DFT results

Task: estimate the rev-vdW-DF2 result for CH3CCHC(CH2)O* + O* → CH3CCHC(CH)O* + OH* on Mo(321).
Answer: d(C–H) at the transition state for the bond being cleaved 1.54 Å, H···O distance in the TS geometry (bond making) 1.27 Å, TS imaginary mode frequency with a frozen slab (absolute value) 1490 cm-1, q_ads(TS), net Bader charge -2.85 e and ΔZPE‡ (forward) -0.17 eV

Q: What does rev-vdW-DF2 give for CH3C(CH)CH3* → CH3C(C)CH3* + H* on Ni(111)?
A: The d(C–H) at the transition state for the bond being cleaved is 1.66 Å, the TS imaginary mode frequency with a frozen slab (absolute value) is 739 cm-1, the q_ads(TS), net Bader charge is -0.36 e and the ΔZPE‡ (forward) is -0.10 eV.

Q: What does rev-vdW-DF2 give for the reaction cyclo[C(CH2CH3)CH2CH2CH2CH]* → cyclo[C(CH2CH3)CH2CH2CHCH]* + H* on Ru(10-15)?
A: The d(C–H) at the transition state for the bond being cleaved is 1.54 Å, the TS imaginary mode frequency with a frozen slab (absolute value) is 885 cm-1, the q_ads(TS), net Bader charge is -0.26 e and the ΔZPE‡ (forward) is -0.12 eV.

Task: estimate the rev-vdW-DF2 result for the reaction Ir(EtCp)(chd)* → Ir(cyclo[CH2CHCHCHCHCH])(EtCp)* + H* on Ir(111) (chd: 1,3-cyclohexadiene).
Answer: d(C–H) at the transition state for the bond being cleaved 1.61 Å, TS imaginary mode frequency with a frozen slab (absolute value) 441 cm-1, q_ads(TS), net Bader charge 0.55 e and ΔZPE‡ (forward) -0.06 eV

Task: estimate the rev-vdW-DF2 result for splitting of chemisorbed CH3CH2CH2CH into adsorbed CH3CH2CH2C and a hydrogen adatom on Si-terminated WSi2(112) with the tetragonal structure.
Answer: d(C–H) at the transition state for the bond being cleaved 1.63 Å, TS imaginary mode frequency with a frozen slab (absolute value) 790 cm-1, q_ads(TS), net Bader charge -1.57 e and ΔZPE‡ (forward) -0.15 eV

Task: estimate the rev-vdW-DF2 result for CHOH(a) → COH(a) + H(a) on the Si-terminated (110) face of Mo5Si3.
Answer: d(C–H) at the transition state for the bond being cleaved 1.62 Å, TS imaginary mode frequency with a frozen slab (absolute value) 700 cm-1, q_ads(TS), net Bader charge -0.55 e and ΔZPE‡ (forward) -0.11 eV

Task: estimate the rev-vdW-DF2 result for the elementary step Rh(CH2CHCH2)3* → Rh(CH2CHCH2)2(CH2CHCH)* + H* on O-covered Rh(111) with 5.1 preadsorbed O atoms per nm² (in-plane cell area 1.57 nm²).
Answer: d(C–H) at the transition state for the bond being cleaved 1.66 Å, TS imaginary mode frequency with a frozen slab (absolute value) 745 cm-1, q_ads(TS), net Bader charge 0.38 e and ΔZPE‡ (forward) -0.16 eV

Q: What does rev-vdW-DF2 give for the reaction CH3C(N)NC(CH2)CH2(a) → CH2C(CH2)NC(CH2)N(a) + H(a) on δ-Ni2Si(100), Ni termination, b < a < c axis convention?
A: The d(C–H) at the transition state for the bond being cleaved is 1.77 Å, the TS imaginary mode frequency with a frozen slab (absolute value) is 613 cm-1, the q_ads(TS), net Bader charge is -1.64 e and the ΔZPE‡ (forward) is -0.20 eV.